Calculated properties

Compound & Space group & Method & Result \\
\hline
Ra2LaCu2TaO8 & P4/mmm & r2SCAN+U & electrons per atom (filled shells, La 5d) 1.2; band centre from the valence band top (filled shells, La 5d) -2.61 eV; electrons per atom (filled shells, La 4f) 0.2; band centre from the valence band top (filled shells, La 4f) -1.37 eV; electrons per atom (filled shells, Cu 3d) 9.3; band centre from the valence band top (filled shells, Cu 3d) -3.54 eV \\
Rb$_{2}$SnTe$_{3}$O$_{12}$ & R$\bar{3}$m & r2SCAN meta-GGA & electrons per atom (filled shells, Rb 4p) 6.0; band centre from the valence band top (filled shells, Rb 4p) -8.34 eV; electrons per atom (filled shells, Sn 5s) 0.6; band centre from the valence band top (filled shells, Sn 5s) -6.74 eV; electrons per atom (filled shells, Sn 5p) 0.9; band centre from the valence band top (filled shells, Sn 5p) -4.23 eV \\
MnCuZnGa & Pmmm & r2SCAN meta-GGA & electrons per atom (filled shells, Mn 3d) 5.8; band centre from the Fermi level (filled shells, Mn 3d) -2.79 eV; electrons per atom (filled shells, Cu 3d) 9.7; band centre from the Fermi level (filled shells, Cu 3d) -3.38 eV; electrons per atom (filled shells, Zn 3d) 9.9; band centre from the Fermi level (filled shells, Zn 3d) -7.75 eV \\
Y$_{3}$NiAl$_{5}$ & P$\bar{6}$2m & r2SCAN meta-GGA & electrons per atom (filled shells, Y 4d) 2.2; band centre from the Fermi level (filled shells, Y 4d) -1.98 eV; electrons per atom (filled shells, Ni 3d) 8.9; band centre from the Fermi level (filled shells, Ni 3d) -1.98 eV; electrons per atom (filled shells, Al 3p) 2.3; band centre from the Fermi level (filled shells, Al 3p) -2.60 eV \\
Sr$_{2}$YPdO$_{6}$ & P2$_{1}$/c & r2SCAN meta-GGA & electrons per atom (filled shells, Y 4d) 1.3; band centre from the Fermi level (filled shells, Y 4d) -2.40 eV; electrons per atom (filled shells, Pd 4d) 7.6; band centre from the Fermi level (filled shells, Pd 4d) -4.23 eV; electrons per atom (filled shells, O 2p) 5.0; band centre from the Fermi level (filled shells, O 2p) -1.87 eV \\
Ag$_{8}$Au$_{2}$Ga & C2/m & r2SCAN meta-GGA & electrons per atom (filled shells, Ag 4d) 9.9; band centre from the Fermi level (filled shells, Ag 4d) -4.86 eV; electrons per atom (filled shells, Au 5d) 9.8; band centre from the Fermi level (filled shells, Au 5d) -4.33 eV; electrons per atom (filled shells, Ga 4s) 1.5; band centre from the Fermi level (filled shells, Ga 4s) -6.30 eV \\
C$_{12}$H$_{19}$BO$_{3}$ & P$\bar{1}$ & r2SCAN+rVV10 & electrons per atom (filled shells, C 2p) 3.0; band centre from the valence band top (filled shells, C 2p) -4.41 eV; electrons per atom (filled shells, H 1s) 0.7; band centre from the valence band top (filled shells, H 1s) -5.04 eV; electrons per atom (filled shells, B 2p) 1.3; band centre from the valence band top (filled shells, B 2p) -5.32 eV \\
CsSbS2 & P21/c & r2SCAN+rVV10 & electrons per atom (filled shells, Cs 5p) 6.0; band centre from the valence band top (filled shells, Cs 5p) -7.93 eV; electrons per atom (filled shells, Sb 5s) 1.8; band centre from the valence band top (filled shells, Sb 5s) -8.20 eV; electrons per atom (filled shells, Sb 5p) 2.5; electrons per atom (filled shells, S 3p) 4.8 \\
MgTiIr$_{2}$ & Fm$\bar{3}$m & r2SCAN meta-GGA & electrons per atom (filled shells, Ti 3d) 2.8; band centre from the valence band top (filled shells, Ti 3d) -3.15 eV; electrons per atom (filled shells, Ir 5d) 8.2; band centre from the valence band top (filled shells, Ir 5d) -3.41 eV \\
Sc3MoRu4 & P4/mmm & r2SCAN meta-GGA & electrons per atom (filled shells, Sc 3d) 1.8; band centre from the Fermi level (filled shells, Sc 3d) -2.05 eV; electrons per atom (filled shells, Mo 4d) 5.0; band centre from the Fermi level (filled shells, Mo 4d) -3.45 eV; electrons per atom (filled shells, Ru 4d) 7.4; band centre from the Fermi level (filled shells, Ru 4d) -2.31 eV \\
Sn$_{3}$Se$_{2}$Cl$_{2}$ & C2/m & r2SCAN+rVV10 & electrons per atom (filled shells, Sn 5s) 1.8; band centre from the valence band top (filled shells, Sn 5s) -5.99 eV; electrons per atom (filled shells, Sn 5p) 1.7; electrons per atom (filled shells, Se 4p) 4.5; band centre from the valence band top (filled shells, Se 4p) -3.04 eV; electrons per atom (filled shells, Cl 3p) 5.4 \\
NiZn$_{2}$Ga & P6$_{3}$/mmc & r2SCAN meta-GGA & electrons per atom (filled shells, Ga 4p) 3.0; band centre from the Fermi level (filled shells, Ga 4p) -3.86 eV \\
Pd2GeSi & Pmc21 & r2SCAN meta-GGA & electrons per atom (filled shells, Pd 4d) 9.2; band centre from the Fermi level (filled shells, Pd 4d) -4.33 eV; electrons per atom (filled shells, Ge 4s) 1.5; band centre from the Fermi level (filled shells, Ge 4s) -9.16 eV; electrons per atom (filled shells, Ge 4p) 2.7; band centre from the Fermi level (filled shells, Ge 4p) -4.23 eV \\
bonshtedtite (Na$_{3}$Fe(CO$_{3}$)(PO$_{4}$)) & - & r2SCAN+U & electrons per atom (filled shells, O 2p) 5.0; band centre from the valence band top (filled shells, O 2p) -4.40 eV \\
Rb$_{2}$HgI$_{4}$ & P2$_{1}$/m & r2SCAN+rVV10 & electrons per atom (filled shells, Rb 4p) 6.0; band centre from the valence band top (filled shells, Rb 4p) -10.11 eV; electrons per atom (filled shells, Hg 5d) 10; band centre from the valence band top (filled shells, Hg 5d) -6.11 eV; electrons per atom (filled shells, I 5p) 5.6; band centre from the valence band top (filled shells, I 5p) -1.22 eV \\
ErAgSi & P$\bar{6}$2m & r2SCAN meta-GGA & electrons per atom (filled shells, Er 5d) 2.2; band centre from the Fermi level (filled shells, Er 5d) -2.74 eV; electrons per atom (filled shells, Ag 4d) 9.7; band centre from the Fermi level (filled shells, Ag 4d) -5.47 eV; electrons per atom (filled shells, Si 3p) 3.3; band centre from the Fermi level (filled shells, Si 3p) -2.67 eV \\
C2HCuN4O2 & P212121 & r2SCAN+rVV10 & electrons per atom (filled shells, N 2p) 3.0; band centre from the valence band top (filled shells, N 2p) -6.53 eV; electrons per atom (filled shells, H 1s) 0.6; band centre from the valence band top (filled shells, H 1s) -7.62 eV \\
LiY$_{4}$S$_{5}$ & I4/m & r2SCAN meta-GGA & electrons per atom (filled shells, Y 4d) 2.1; electrons per atom (filled shells, S 3p) 4.7; band centre from the Fermi level (filled shells, S 3p) -5.13 eV \\
Hf$_{2}$MoSn & P4/mmm & r2SCAN meta-GGA & electrons per atom (filled shells, Hf 5d) 3.0; band centre from the Fermi level (filled shells, Hf 5d) -2.28 eV; electrons per atom (filled shells, Mo 4d) 5.4; band centre from the Fermi level (filled shells, Mo 4d) -1.91 eV; electrons per atom (filled shells, Sn 5s) 1.3; band centre from the Fermi level (filled shells, Sn 5s) -8.54 eV \\
CuHP2O6 & C2/c & r2SCAN+rVV10 & electrons per atom (filled shells, Cu 3d) 9.7; band centre from the valence band top (filled shells, Cu 3d) -0.94 eV; electrons per atom (filled shells, H 1s) 0.3; band centre from the valence band top (filled shells, H 1s) -10.68 eV; electrons per atom (filled shells, P 3p) 1.0; band centre from the valence band top (filled shells, P 3p) -8.32 eV \\
Sc4Rh3Pd & R-3m & r2SCAN meta-GGA & electrons per atom (filled shells, Sc 3d) 1.8; band centre from the Fermi level (filled shells, Sc 3d) -2.70 eV; electrons per atom (filled shells, Rh 4d) 8.4; band centre from the Fermi level (filled shells, Rh 4d) -2.91 eV; electrons per atom (filled shells, Pd 4d) 9.3; band centre from the Fermi level (filled shells, Pd 4d) -3.95 eV \\
Pd$_{2}$Au$_{3}$Bi$_{2}$ & P$\bar{1}$ & r2SCAN meta-GGA & electrons per atom (filled shells, Bi 6p) 3.1; band centre from the Fermi level (filled shells, Bi 6p) -3.66 eV \\
LaCo$_{3}$O$_{6}$ & C2/m & r2SCAN+U & electrons per atom (filled shells, O 2p) 4.9; band centre from the valence band top (filled shells, O 2p) -3.26 eV \\
C$_{24}$H$_{32}$Cl$_{2}$N$_{8}$O$_{2}$Pt & P$\bar{1}$ & r2SCAN+rVV10 & electrons per atom (filled shells, N 2p) 3.5; band centre from the valence band top (filled shells, N 2p) -5.27 eV; electrons per atom (filled shells, H 1s) 0.6; band centre from the valence band top (filled shells, H 1s) -5.93 eV; electrons per atom (filled shells, Pt 5d) 8.5; band centre from the valence band top (filled shells, Pt 5d) -1.63 eV \\
Na$_{2}$Tl$_{3}$InBr$_{6}$ & C2/m & r2SCAN+rVV10 & electrons per atom (filled shells, Tl 6s) 1.9; band centre from the valence band top (filled shells, Tl 6s) -4.54 eV; electrons per atom (filled shells, Tl 6p) 0.8; electrons per atom (filled shells, In 5s) 1.9; band centre from the valence band top (filled shells, In 5s) -2.66 eV; electrons per atom (filled shells, In 5p) 0.9 \\
SiH$_{2}$Se & Pnna & r2SCAN+rVV10 & electrons per atom (filled shells, Si 3p) 2.3; electrons per atom (filled shells, H 1s) 1.1; band centre from the valence band top (filled shells, H 1s) -4.28 eV; electrons per atom (filled shells, Se 4p) 4.5; band centre from the valence band top (filled shells, Se 4p) -2.06 eV \\
FrCoF$_{6}$ & P$\bar{1}$ & r2SCAN+U & electrons per atom (filled shells, Co 3d) 6.5; band centre from the valence band top (filled shells, Co 3d) -4.80 eV; electrons per atom (filled shells, F 2p) 5.5; band centre from the valence band top (filled shells, F 2p) -1.81 eV \\
NiIn$_{4}$ & Im$\bar{3}$m & r2SCAN meta-GGA & electrons per atom (filled shells, Ni 3d) 8.9; band centre from the Fermi level (filled shells, Ni 3d) -2.13 eV; electrons per atom (filled shells, In 5s) 1.1; band centre from the Fermi level (filled shells, In 5s) -5.69 eV; electrons per atom (filled shells, In 5p) 2.0; band centre from the Fermi level (filled shells, In 5p) -3.34 eV \\
ScFeNiAl & F$\bar{4}$3m & r2SCAN meta-GGA & electrons per atom (filled shells, Sc 3d) 2.0; band centre from the Fermi level (filled shells, Sc 3d) -2.20 eV; electrons per atom (filled shells, Fe 3d) 6.9; band centre from the Fermi level (filled shells, Fe 3d) -2.05 eV; electrons per atom (filled shells, Ni 3d) 8.9; band centre from the Fermi level (filled shells, Ni 3d) -2.08 eV \\
BaMg2PtGa & P4/mmm & r2SCAN meta-GGA & electrons per atom (filled shells, Ba 5p) 6.0; band centre from the Fermi level (filled shells, Ba 5p) -14.34 eV; electrons per atom (filled shells, Pt 5d) 9.3; band centre from the Fermi level (filled shells, Pt 5d) -4.05 eV; electrons per atom (filled shells, Ga 4s) 1.5; band centre from the Fermi level (filled shells, Ga 4s) -6.54 eV \\
Tl$_{2}$Cd$_{3}$F$_{8}$ & C2/m & r2SCAN meta-GGA & electrons per atom (filled shells, Tl 6s) 1.9; band centre from the valence band top (filled shells, Tl 6s) -1.83 eV; electrons per atom (filled shells, Tl 6p) 0.4; band centre from the valence band top (filled shells, Tl 6p) -2.58 eV; electrons per atom (filled shells, Cd 4d) 9.9; band centre from the valence band top (filled shells, Cd 4d) -5.85 eV \\
Ba$_{3}$Sr$_{2}$Al$_{5}$Sn & P$\bar{6}$m2 & r2SCAN meta-GGA & electrons per atom (filled shells, Ba 5p) 6.0; band centre from the Fermi level (filled shells, Ba 5p) -14.18 eV; electrons per atom (filled shells, Al 3p) 2.6; band centre from the Fermi level (filled shells, Al 3p) -2.27 eV; electrons per atom (filled shells, Sn 5s) 1.7; band centre from the Fermi level (filled shells, Sn 5s) -6.38 eV \\